DFT results

| Formula | Case | Functional | Remark | Result |
|---|---|---|---|---|
| otherwise clean Si(001)-2×1 | reaction SiHCl2* → SiHCl* + Cl* (decomposition of an adsorbed fragment; the group's Cl moves to a surface Si atom that is bonded to its site, and its Si atom bonds to a surface Si atom that is bonded to its site) at neighbouring atoms of two dimers in one row (Si-SiHCl2 and Si-H), 2.36 nm² cell | transition-state theory on HSE06-D3(BJ)//r²SCAN+rVV10 | r2SCAN+rVV10 missed its lab check on barriers; the reference surface isn't in its lowest form; the reference surface relaxed to a lower form | log10 of the rate constant of crossing the barrier in s⁻¹ (400 °C) 5.1; log10 of the rate constant of crossing the barrier in s⁻¹ (600 °C) 6.9; log10 of the rate constant of crossing the barrier in s⁻¹ (800 °C) 8.1; log10 of the rate constant of crossing the barrier in s⁻¹ (1000 °C) 8.8 |
| otherwise H-saturated Ge(001)(2×1) | reaction Si2H5* + H* → SiH2* + SiH4(g) (elimination from an adsorbed fragment; the group's SiH3 leaves with the other site's H, and its Si atom bonds to that site) at neighbouring atoms of two dimers in one row (Ge-Si2H5 and Ge-H), lateral cell area of 2.56 nm² | transition-state theory on HSE06-D3(BJ)//r²SCAN+rVV10 with a ωB97M-V cluster correction | not checked against measurements; a lower path may exist | log10 of the rate constant of crossing the barrier in s⁻¹ (300 °C) -7.7; log10 of the rate constant of crossing the barrier in s⁻¹ (400 °C) -4.5; log10 of the rate constant of crossing the barrier in s⁻¹ (500 °C) -2.1 |